GW (G0W0@PBEsol) gives GaBa2O3Cl in P4/nmm, No. 129 a calculated lowest direct bandgap of 3.704 eV.

M11-L gives K2Sr2AsPO8 in Amm2, No. 38 (lattice parameters set to Sr2Ag2AsPO8 values) a calculated lowest direct bandgap of 4.844 eV.

MS2 predicts that Li2NaAs in Fm-3m, No. 225 has a calculated lowest direct bandgap of 2.324 eV.

HSE06 predicts that ordered Zn0.5Hg0.5Te in Pmn21, No. 31 (at 1 gigapascals) has a calculated lowest direct bandgap of 0.939 eV.